r2SCAN+rVV10 run on W2MgS7 (space group C2) finished: net magnetization = 0.00 μB/atom
r2SCAN+rVV10 run on Tl2O (space group P-3m1) finished: net magnetization = 0.00 μB/atom
r2SCAN+rVV10 run on CrMn (space group Pm-3m) finished: net magnetization = 0.38 μB/atom
r2SCAN run on IrLaLi2H8 (space group P-3) finished: net magnetization = 0.00 μB/atom
r2SCAN run on perovskite NaSbO3 finished: net magnetization = 0.00 μB/atom
r2SCAN run on LiBO2 (space group Pna21) finished: net magnetization = 0.00 μB/atom
r2SCAN run on Bi2CsF7 (space group Pmmn) finished: net magnetization = 0.00 μB/atom
PBEsol run on NaVN2 (space group I-42d) finished: net magnetization = 0.00 μB/atom
r2SCAN+rVV10 run on Pt3Ca2Ba (space group Cmcm) finished: net magnetization = 0.00 μB/atom
r2SCAN run on Rh3Sb2Te6 (space group R-3) finished: net magnetization = 0.00 μB/atom
r2SCAN+rVV10 run on Ga4Si (space group F-43m) finished: net magnetization = 0.00 μB/atom
r2SCAN run on Ni2ThSb2 (space group P4/nmm) finished: net magnetization = 0.00 μB/atom
r2SCAN+rVV10 run on ullmannite-type PdSbS finished: net magnetization = 0.00 μB/atom
r2SCAN+rVV10 run on Sc2KF7 (space group Cmmm) finished: net magnetization = 0.00 μB/atom
r2SCAN run on CsRb2TlV2O6F2 (space group P-3m1) finished: net magnetization = 0.00 μB/atom
r2SCAN+rVV10 run on PbS2 (space group R-3m) finished: net magnetization = 0.00 μB/atom